With r²SCAN and HSE06, we obtain for KPuO$_{2}$(CO$_{3}$) (P6$_{3}$/mmc, No. 194) a centre of the most intense infrared absorption band of 1480 cm-1, an intensity of the strongest IR band of 2259 km/mol, a sum of IR intensities of 4131 km/mol and a maximum polar-mode LO frequency ω$_{LO}$ of 1543 cm-1.
Calculations on CaP (P-6m2) with r²SCAN yield a centre of the most intense infrared absorption band of 291 cm-1, an intensity of the strongest IR band of 383 km/mol, a sum of IR intensities of 723 km/mol and a maximum polar-mode LO frequency ω$_{LO}$ of 349 cm-1.
With r²SCAN+rVV10 and r²SCAN, we obtain for C$_{4}$H$_{8}$Br$_{2}$CdN$_{8}$ (P2$_{1}$/c, No. 14) a centre of the most intense infrared absorption band of 2220 cm-1, an intensity of the strongest IR band of 2752 km/mol, a sum of IR intensities of 17148 km/mol and a maximum polar-mode LO frequency ω$_{LO}$ of 3616 cm-1.
Calculations on ZnAl$_{10}$O$_{16}$ (R3m, No. 160) with r²SCAN yield a centre of the most intense infrared absorption band of 490 cm-1, an intensity of the strongest IR band of 4689 km/mol, a sum of IR intensities of 20429 km/mol and a maximum polar-mode LO frequency ω$_{LO}$ of 927 cm-1.